First-principles data

HSE06 on r²SCAN geometries gives an O atom (bonded to 1 In, 1 Ga and 1 Zn; 3.07 Å from the defect) at an O vacancy holding two H (charge +2; as one H on metal and a hydroxyl; the missing O was bonded to 2 In and 1 Ga; nearest metals Ga at 1.7 Å, In at 2.0 Å, In at 2.3 Å, In at 3.6 Å and Zn at 4.6 Å) in amorphous InGaZnO4 of low density (4.75 g/cm³) (remark: such values missed their lab check; a learned potential made the glass) a ¹⁷O C_Q of 5.40 MHz.